| Formula | Symmetry | System | Functional | Remark | Result |
|---|---|---|---|---|---|
| AlCoGe | P4/nmm, tetragonal | (100) surface plane, 11.7 Å thin film | DFT-PBEsol | - | N(E) within ~0.2 eV of E$_F$ 0.533 states/eV per atom; maximum local spin moment 0.000 Bohr magnetons |
| PbO | P63mc | sheet, 1 layer | MACE-MPA-0 (machine-learned potential) | doubtful: it includes the strain energy of another functional's geometry | enthalpy of formation -1.2 eV/atom |
| Mo$_7$Nb$_9$ | Pm-3m, cubic | Zr substituting for Nb (ZrNb) (next to 8 Nb), 1 out of 18 | DFT-r2SCAN | - | substitution energy 0.6 eV |
| Ga$_2$In$_5$As$_7$ | Cm, monoclinic | Cd substituting for In (CdIn) (site 4 of 5), 1 out of 15 | DFT-r2SCAN | - | substitution energy 0.9 eV |
| SnAuSc | P-62m, hexagonal | - | DFT-r2SCAN | - | N(E) within ~0.4 eV of E$_F$ 0.481 states/eV per atom |
| Sr2Pt3Al4Ge | P-4m2 | Pb substituting for Ge, 1 in 4 | rev-vdW-DF2 | - | N(E) within ~0.4 eV of E$_F$ 0.488 states/eV per atom |
| MoTa$_3$ | P2$_1$/m, monoclinic | (010) surface plane, 4.6 Å thin film | DFT-r2SCAN | - | E$_{surf}$ 2.7 J/m² |
| In2TeMoO8 | Cmmm | - | HISS | doubtful | calculated bandgap energy 1.3 eV |
| Al$_2$GaIn$_3$P$_6$ | Cm, monoclinic | - | SCAN+rVV10 | - | calculated bandgap energy 1.7 eV |
| B1 CrN | - | Li substituting for Cr (LiCr), 1 out of 16 | HSE03 | not the ground state | N(E) within ~0.4 eV of E$_F$ 0.222 states/eV per atom; spin polarization near E$_F$ 98.82 %; M$_{tot}$ per cell 43 Bohr magnetons; maximum local spin moment 2.621 Bohr magnetons |
| Ta4Nb2C3 | P3m1 | neutral B interstitial, 36-atom cell | DFT-r2SCAN | - | N(E) within ~0.4 eV of E$_F$ 0.290 states/eV per atom |
| Fe$_5$Mn$_3$ | Pmm2, orthorhombic | - | DFT-PBEsol | doubtful | N(E) within ~0.4 eV of E$_F$ 1.182 states/eV per atom; shear modulus (VRH average) 185.8 GPa; Hill Young's modulus E$_H$ 458.9 GPa; maximum local spin moment 0.639 Bohr magnetons; Hill-averaged Poisson ratio 0.235; longitudinal acoustic velocity (polycrystalline average) 7.637 km/s |
| Mo2CrWMn2Al2 | P-4m2 | - | DFT-PBEsol | - | calculated bandgap energy 0.0 eV |
| Ni$_2$Ti$_4$P$_3$ | Amm2, orthorhombic | - | r2SCAN+rVV10 | - | volume per atom 13 A^3/atom |
| Ba2MgCu3As4 | P-4m2 | neutral Cu vacancy (5-fold site), 30-atom cell | DFT-HSE06 | - | N(E) within ~0.4 eV of E$_F$ 0.215 states/eV per atom |
| MgBaTe$_2$O$_7$ | Ama2, orthorhombic | As substituting for O (AsO) (site 1 of 5), 1 out of 28 | r2SCAN+D3(BJ) | - | M$_{tot}$ per cell 1 Bohr magnetons; maximum local spin moment 0.469 Bohr magnetons |
| InGa7P8 | Amm2 | Se substituting for P (site 3 of 4), 1 in 16 | DFT-HSE06 | doubtful: it includes the strain energy of another functional's geometry | substitution energy 1.0 eV |
| Al$_2$CuZr | C2/m, monoclinic | Nb substituting for Zr (NbZr) (16-fold site), 1 out of 9 | DFT-PBEsol | - | substitution energy 0.6 eV |
| HfSTe | P2/m, monoclinic | nanosheet, number of layers: 1 | rVV10 | - | E$_{vac}$ − E$_F$ 5.0 eV |
| Ga$_2$Zn$_2$YSr | P-3m1, trigonal | (11-20) surface plane, 6.7 Å thin film | DFT-PBEsol | - | E$_{surf}$ 1.3 J/m² |
| CuCaSi$_2$ | Cmcm, orthorhombic | - | DFT (LDA) | - | N(E) within ~0.4 eV of E$_F$ 0.299 states/eV per atom |
| Ir$_6$MoV | P-6m2, hexagonal | - | DFT-r2SCAN | - | lattice constant a 5.464 angstrom; lattice constant c 4.360 angstrom |
| Ca2BN | C2/m | neutral Ca interstitial, 24-atom cell, from the pure elements | DFT-PBEsol | - | formation energy E$_f$ 3.0 eV |
| Ca4Mg | I4/m | (110) surface, 6.8 Å film | rev-vdW-DF2 | doubtful: it includes the strain energy of another functional's geometry | E$_{surf}$ 0.6 J/m² |
| Sc4RhPd3 | P4/mmm | (110) surface, 9.1 Å film | r2SCAN+SOC | - | E$_{vac}$ − E$_F$ 3.7 eV |
| LiBeN | P21/c | (001) surface, 4.7 Å film | DFT-HSE06 | - | calculated E$_g$ (direct) 2.522 eV |
| Pd12AuIn3 | P4/mmm | Zn substituting for In (site 2 of 2), 1 in 6 | r2SCAN+SOC | doubtful: it includes the strain energy of another functional's geometry | substitution energy 0.7 eV |
| Cu$_3$Mn$_4$GdO$_{12}$ | Im-3, cubic | neutral Cu on the Mn site (CuMn), pure-element reservoirs, 40-atom supercell | DFT-r2SCAN | doubtful | formation energy E$_f$ 4.0 eV |
| VCr2C2 | Cmc21 | - | PET-OMat-S (machine-learned potential) | - | bulk modulus B 280 GPa |
| Pd$_2$CrO$_6$ | C2/m, monoclinic | nanosheet, number of layers: 3 | DFT-HSE06 | doubtful | E$_{vac}$ − E$_F$ 8.5 eV |
| GaCuLa | P31m, trigonal | neutral Ga monovacancy (VGa), pure-element reservoirs, 27-atom supercell | DFT-HSE06 | doubtful: it includes the strain energy of another functional's geometry | formation energy E$_f$ 2.1 eV |
| Hf$_3$Si | Pm-3n, cubic | Sc substituting for Hf (ScHf), 1 out of 24 | rev-vdW-DF2 | doubtful: it includes the strain energy of another functional's geometry | substitution energy -0.1 eV |